First-principles data

Crystal  Space group  System  Functional  Remark  Result  measured
KCuC2  P4/mmm  -  HISS+SOC  -  theoretical min. direct gap 3.532 eV; harmonic average of the effective mass of holes over crystal directions 1.018 m_e; GH 16.66 GPa; modulus of elasticity (Hill average) 42.87 GPa; elastic modulus C11 31.20 GPa; elastic modulus C12 13.26 GPa  -
SiCN2  No. 31  +2% biaxial strain in the (001) plane  PBEsol  -  E_strained − E_unstrained 10.11 meV per atom; direction-averaged in-plane stress σip (positive for tension) 8.821 GPa  -
NaCd2AlS4  No. 121  -  r2SCAN  without LO-TO splitting  highest phonon wavenumber at q = 0 (without LO–TO splitting) 442 cm^-1  -
Sn2Si3Se6  No. 5  -  HSE03  -  theoretical energy band gap 0.00 eV  -
Mo2Rh  No. 67  -  GAM  -  mean atomic volume 15.3 A^3/atom  -
TiO  P-62m  +4.5% biaxial strain in the (0001) plane  HSE12  -  D(E) averaged from about 0.2 eV below to about 0.2 eV above EF 0.075 states/eV per atom; E_strained − E_unstrained 58.79 meV per atom; direction-averaged in-plane stress σip (positive for tension) 19.60 GPa  -
Ag2CS3  No. 11  -  BEEF-vdW  -  formation enthalpy 0.06 eV per atom  -
Hf2Ti2N3  No. 139  -  MACE-MPA-0 (machine-learned potential)  -  lowest q = 0 optical phonon frequency ν_opt (minus sign if imaginary) 138.5 cm^-1  -
ordered In0.75Al0.25As  No. 25  -  r2SCAN  without LO-TO splitting  highest phonon wavenumber at q = 0 (without LO–TO splitting) 344 cm^-1  -
calcium tungstate  No. 13  -  PET-OMAD-S (machine-learned potential)  -  κl,avg (300 K) 3.688 W m-1 K-1; orientation-averaged phonon thermal conductivity at 300 K for isotopically pure material 3.698 W m-1 K-1  CaWO4 (I41/a): thermal conductivity 4.6 W/(m K) (single crystal)
PtPdSe4  No. 14  +1.5% biaxial strain in the (001) plane  r²SCAN+rVV10  without LO-TO splitting  highest phonon wavenumber at q = 0 (without LO–TO splitting) 259 cm^-1  -
MnGa2S2O2  No. 5  -  AM05  not the ground state; doubtful: it includes the strain energy of another functional's geometry  energy of mixing ΔE_mix (reference states: MnGa2S4 and MnGa2O4, both in space group I-4) 39.26 meV per atom  -
Hf2VMo2  No. 166  -  BLYP  -  formation enthalpy 0.02 eV per atom  -
ordered Ge0.1Sn0.9  No. 160  -  HISS  -  theoretical energy band gap 0.00 eV  -
ZrAgZn  No. 187  -  RPA@r²SCAN  -  formation enthalpy -0.16 eV per atom  -
TaHfMoS6  No. 156  on the lattice of TaTiMoS6  r²SCAN+D3(BJ)  -  D(E) averaged from about 0.2 eV below to about 0.2 eV above EF 0.314 states/eV per atom  -
Sr2AuP  No. 160  -  optB88-vdW  doubtful  harmonic average of the effective mass of holes over crystal directions 1.569 m_e  -
LiCu2Si  Fm-3m  -  r²SCAN+rVV10  -  formation enthalpy -0.23 eV per atom  -
InGaN2  P2/m  -  PET-MAD-S 1.6 (machine-learned potential)  -  mean atomic volume 11.0 A^3/atom  -
CaCuTeF  No. 129  -1.5% biaxial strain in the (001) plane  PBEsol+SOC  without LO-TO splitting  highest phonon wavenumber at q = 0 (without LO–TO splitting) 299 cm^-1  -
Sr2ZrFeO6  No. 225  -  r²SCAN+rVV10  -  theoretical energy band gap 0.00 eV  -
HfTi2Hg3  No. 123  -  optB88-vdW  -  D(E) averaged from about 0.2 eV below to about 0.2 eV above EF 0.766 states/eV per atom  -
PBiO5  No. 15  -  PET-OMat-S (machine-learned potential)  -  bulk elastic modulus 58 GPa  -
Ti2ZrS4Se2  No. 156  -  rVV10  -  formation enthalpy -1.38 eV per atom  -